Simulation summary

## gaseous GaMe2(OEt)
PBE0-D3(BJ) results
permanent electric dipole moment: 1.54 D
E_HOMO: -7.44 eV
calculated E_gap (HOMO-LUMO): 7.03 eV
zero-point vibrational energy: 371.9 kJ/mol
S°(298 K): 422 J/(mol K)
harmonic ν̃ of the most intense IR band: 1149 cm^-1

## CH3N(CH2)CH2CN(CH3)CH3 adsorbed on Co(0001)
r²SCAN+rVV10//rev-vdW-DF2 results
remark: the same calculation in rev-vdW-DF2 missed its lab check
ΔE_f (vs. CH4(g), NH3(g), H2(g)): 6.25 eV

## gas-phase reaction Ta(SiMe3)Cl4 → TaCl4 + SiMe3
a collision-limit estimate on ωB97M(2)//PBE0-D3(BJ) results
remark: not checked against measurements
upper-limit estimate of log10(k_∞ / s⁻¹) at T = 200 °C: -3.8
upper-limit estimate of log10(k_∞ / s⁻¹) at T = 300 °C: 0.2
upper-limit estimate of log10(k_∞ / s⁻¹) at T = 400 °C: 3.0

## AlN, N_Al, charge +3, spin 1/2, about Cs symmetry, nucleus: N with 4 Al at 1.86 to 1.91 Å, 2.9 Å from the atom with the most spin, mean of 2 alike
HSE06 results
smallest-magnitude principal value of the ¹⁴N hyperfine tensor: 1.30 MHz
intermediate-magnitude principal value of the ¹⁴N hyperfine tensor: 1.31 MHz
principal ¹⁴N hyperfine coupling constant of largest magnitude: 8.12 MHz
core polarisation term of the ¹⁴N isotropic HFCC: -2.09 MHz